At the PBE level, rhombohedral ScAlO3 (scandium aluminate) (R3c) shows a bulk modulus of 180 GPa. As measured, ScAlO3 (orthorhombic perovskite, Pnma) has a bulk modulus of 232 GPa (298 K).
According to r2SCAN, monoclinic InGa2AlP4 (Cm) has a lattice constant a of 14.62 Å, a lattice constant b of 3.925 Å, a lattice constant c of 6.797 Å, a density of 3.893 g/cm³, a mean distance to the nearest neighbour of 2.383 Å and a β of the conventional cell of 117.6 °.
According to HSE06@PBE, Se_i⁰ in trigonal HgZn3S3Se (P3m1) (32-atom cell) has a computed widest gap near the Fermi level of 1.922 eV and a computed gap between filled and empty levels of 1.922 eV.
According to PBE, the (11-20) surface of AlBN2 (P3m1) (7.1 Å film) (remark: doubtful: it includes the strain energy of another functional's geometry) has a surface energy of 1.03 J/m².
At the MACE-MPA-0 (machine-learned potential) level, triclinic HfSnSe2S2 (P1) shows a formation energy of -0.76 eV per atom.
At the r2SCAN level, V_Ge⁰ (next to 5 Ge, 4 Mo and 1 W) in tetragonal WMo3Ge4Si4 (P4mm) (24-atom cell, from the pure elements) shows a formation energy of 1.71 eV.
At the PET-OMat-S (machine-learned potential) level, the (110) facet of tetragonal PtNiSi2 (P4mm) (9.2 Å film) (remark: doubtful: the cells may differ in a second way, such as a distortion that only some of them made, so their differences needn't come from the stated change) shows a surface energy of 0.71 J/m².
According to PBEsol, the (110) facet of tetragonal Hf2Pd (I4/mmm) (6.9 Å film) (remark: doubtful) has a density of states within about 0.2 eV of the Fermi level of 1.189 states/eV per atom.
At the PBE level, the (001) surface of Na2LiNi3O6 (P-1) (6.2 Å film) shows an electron affinity of 3.11 eV.
According to PET-OMat-S (machine-learned potential), the (001) surface of pyrite-type OsS2 (Pa-3) (5.7 Å film) has a surface energy of 1.32 J/m².
At the vdW-DF-cx level, Mg2Cd2HgTe2Se3 (P1) (remark: doubtful: it includes the strain energy of another functional's geometry) shows an energy of mixing from Mg2Cd2HgTe5 and Mg2Cd2HgSe5 in the C2 structure of 16.99 meV/atom.
At the PET-OMat-S (machine-learned potential) level, the (110) surface of AuInSn2 (P4/mmm) (4.8 Å film) shows a surface energy of 0.37 J/m².
At the r2SCAN level, orthorhombic ScVAl2 (Pmmm) shows a density of states within about 0.2 eV of the Fermi level of 0.715 states/eV per atom and a mean Fermi velocity of 3.003 10⁵ m/s.
According to r²SCAN+rVV10, hexagonal La5Sn3I (P63/mcm) (remark: doubtful: it includes the strain energy of another functional's geometry) has a formation energy of -1.08 eV per atom.
At the PBEsol level, Zr_Ti in rhombohedral TiTaC2 (R-3m) (1 in 7) shows a substitution energy of 0.35 eV.
At the PBE level, the (100) facet of orthorhombic FeCoB2 (Pmn21) (7.5 Å film) shows a net magnetic moment of 0.30 μB per atom.